Crystal & Space group & System & Method & Remark & Result \\
\hline
aqueous cleavage of the Si-Si bond of SiH2(NH2)-SiH3 (a cluster model of silicon-rich nitride) by F⁻ & - & associative attack at 1 molar etchant, with 3 more water molecules included explicitly & LC-ωPBE-D3(BJ)/SMD//B3LYP-D4 & this method missed its lab check & Gibbs energy of the reactant complex relative to the separated reactants (25 °C) 33.1 kJ/mol; Gibbs energy of the first transition state relative to the separated reactants (Si-F forms, 25 °C) 55.4 kJ/mol; Gibbs energy of the first intermediate relative to the separated reactants (adduct, 25 °C) 41.7 kJ/mol; Gibbs energy of the second transition state relative to the separated reactants (H transfer, 25 °C) 53.1 kJ/mol; Gibbs energy of the second intermediate relative to the separated reactants (adduct, 25 °C) 37.7 kJ/mol; Gibbs energy of the third transition state relative to the separated reactants (Si-O forms, 25 °C) 74.3 kJ/mol \\
the reaction Al(CH3)Cl2* → Al(CH3)Cl* + Cl* on Co(0001) & - & - & rev-vdW-DF2 & further bonds break past the saddle & zero-point correction to the forward barrier -0.01 eV \\
otherwise H-covered Si(110) & - & band of the Si-H stretch of SiH bonded to three Si (2 modes per cell) beside the reacting site before the step Ge2H6(g) → GeH3* + GeH3* (at two bonded surface atoms (bare Ge and bare Ge)), 1.3 nm² cell & PBEsol & - & harmonic wavenumber (intensity-weighted mean) 2078 cm-1 \\
Si0.5Ge0.5(100) p(2×2), clean, with buckled (asymmetric) dimers & - & etch step (*Ge)2(*SiCl)GeCl → the surface without it + GeCl2(g) (GeCl2 leaving, with its neighbour's Cl; once the site has reacted with 1 Cl2), 1.22 nm² surface cell & r2SCAN+rVV10 & not checked against measurements; one random arrangement of the alloy; other bonds change too & reaction energy (to the separated products, at the best site found) 4.62 eV \\
gas-phase dissociation NbF4(NHtBu)⁻ → NbF3(NHtBu) + F⁻ & - & - & ωB97M-V//ωB97X-D3(BJ) & not checked against measurements & dissociation energy at 0 K 3.61 eV \\
β-silicon nitride & - & antisite Si on the N sublattice adjacent to a substitutional Ti impurity at the Si site, charge +2, spin 3/2, on the N site with 3 Si at a mean 1.74 Å, about Cs symmetry, nucleus: Si with 3 N at 1.73 to 1.76 Å, 2.56 Å from the atom with the most spin, mean of 2 alike & r2SCAN on HSE06 geometries & the ground state is unsure & net spin on the atom (in its Voronoi cell) 0.168 electrons \\
interstitial O near the Al2SiO5/GaN(0001) interface & - & 1.3 Å into a-Al2SiO5, interface 2 = N-face (000-1) GaN in contact with Al2SiO5, 2 Al + 1 Si bonding in the +2 charge state, 3 Al bonding in the -2 charge state & HSE06 & one site in one model; one charge is only metastable; the glass itself may hold the carrier; the defect moves or rebonds away from this site; this method missed its lab check & vertical level above valence band of GaN (charge +2 to +1) 0.83 eV; relaxation energy after the vertical transition (charge +2 to +1) 1.41 eV; mass-weighted displacement ΔQ between the charge states (+2/+1) 3.2 amu^½ Å \\
bare GaAs(110) & - & Ti atom (in Cl3Ti; bonded to 3 Cl, and to As of the surface) of the adsorbed product of the step TiCl4 → TiCl3* + Cl*, coverage 0.74 per nm² & r2SCAN on r2SCAN+rVV10 geometries & the product may have lower forms; less sure, as electrons probably drifted into a level that the hole pulls down & Bader charge of Ti (with the core hole, counting its charge) 1.49 e; adsorbate's gain of Bader electrons with the core hole (which overstates the charge transfer) 0.92 \\
perovskite SrZrO3 with 1 Ga for Zr and 1 Ta for Zr in 8 formula units & - & lowest arrangement found, stress-free, space group P-1 & DD-PBE0 on r2SCAN+rVV10 geometries & not checked against measurements & calculated band gap 5.3 eV \\
wurtzite aluminum nitride & P6_3mc & substitutional Ga impurity at the Al site adjacent to a N vacancy defect, charge -2, spin 1/2, about Cs symmetry, nucleus: Al with 3 N at 1.94 to 1.96 Å, 2.71 Å from the atom with the most spin, mean of 2 alike & HSE06 & - & quadrupole coupling eQVzz/h of ²⁷Al 6.52 MHz; field-gradient asymmetry η 0.87; net spin on the atom (in its Voronoi cell) 0.178 electrons; net s spin on the atom (in its PAW sphere) 0.036 electrons; net p spin on the atom (in its PAW sphere) 0.041 electrons; net d spin on the atom (in its PAW sphere) 0.006 electrons \\
hydroxylated (0001) surface of hexagonal La2O3 with 10.0 OH groups per nm² & - & Hf atom (in C7H11HfN; bonded to N and 5 C, and to 2 O of the surface) of the adsorbed product of the step O-H* + O-Hf(C5H5)(NMe2)2* → (O)2Hf(C5H5)(NMe2)* + HNMe2 (earlier: HfCp(NMe2)3 binds at O-H and loses NMe2 as HNMe2), surface coverage 0.83 nm⁻² & HSE06 ΔSCF on r2SCAN+rVV10 geometries & its lab check passed, but had no case like this; one of several forms of this termination; the surface is metastable, as it has a lower form; its calibration, in a metal, may not carry over; the product may have lower forms; a little less sure, as it converged slowly; less sure for a transition metal in a compound & core-level Hf 4f7/2 binding energy (from the vacuum level of the adsorbate-free surface, calibrated to one measured line) 19.22 eV \\
monoclinic HfO2(010) slab contacted on both sides by TiN(001), with a surplus of 7.5 O atoms nm⁻² & - & N atom (bonded to 1 N at 1.40 Å and 3 Ti at 2.00 to 2.08 Å; bonded to the added N; in the electrode's outer plane) at interstitial N (in the electrode's outer plane) in a stack & r2SCAN ΔSCF & atoms' shifts narrowly missed their lab check; one small model of the interface; includes a wider rearrangement of the stack & core-level N 1s binding-energy shift (relative to the same atom without the defect) 1.18 eV \\
amorphous Al2O3 on amorphous InGaZn4O7 & - & O atom (bonded to 1 Zn at 2.04 Å and 2 In at 2.11 to 2.16 Å; 2.8 Å from the defect's centre; 2.6 Å into the amorphous InGaZn4O7 from the interface) at interstitial O (charge -2; 2.2 Å into the amorphous InGaZn4O7 from the interface) in a stack & PBEsol ΔSCF on HSE06 geometries & atoms' shifts narrowly missed their lab check; one small model of the interface; includes a wider rearrangement of the stack & core-level O 1s binding-energy shift (relative to the same atom without the defect) -0.46 eV; initial-state part of the O 1s shift (relative to the same atom without the defect) -0.53 eV; final-state (screening) part of the O 1s shift (relative to the same atom without the defect) 0.07 eV \\
heavily doped AlSb (F-43m) with 1.56% substitution of Sb by Se ([Se] = 2.7×10²⁰ cm⁻³) & - & periodic doping, neutral charge state, lattice vectors held at pristine r2SCAN+rVV10 values, SOC off & TASK on r2SCAN geometries & not checked against measurements; its carriers are neither clearly free nor bound & shift of the valence band edge on doping (aligned at the host's cores) -0.023 eV; spectral weight kept by the valence band edge 98 %; share of the valence band edge on Se 0.3 % \\
monoclinic ZrO2 & P21/c & Co on Zr's site, charge 0, spin 5/2, about C1 symmetry & DD-PBE0 on HSE06 geometries & - & net spin on all the Co atoms 3.17 electrons; net spin on all the O atoms 1.83 electrons; net spin on all the Zr atoms 0.00 electrons \\
ZnTe & F-43m & vacancy of Te, in its lowest form at each charge & HSE06 & not checked against measurements & transition level above the valence band top at a hydrostatic volume change of -1.5% (+2/0) 1.067 eV; transition level above the valence band top at a hydrostatic volume change of +1.5% (+2/0) 1.265 eV; transition level above the valence band top at -2% biaxial strain in the (001) plane in the most favourable orientation (+2/0) 0.942 eV; transition level above the valence band top at +2% biaxial strain in the (001) plane in the most favourable orientation (+2/0) 1.173 eV; transition level above the valence band top at -1% strain under uniaxial stress along [110] in the most favourable orientation (+2/0) 1.063 eV; transition level above the valence band top at +1% strain under uniaxial stress along [110] in the most favourable orientation (+2/0) 1.166 eV \\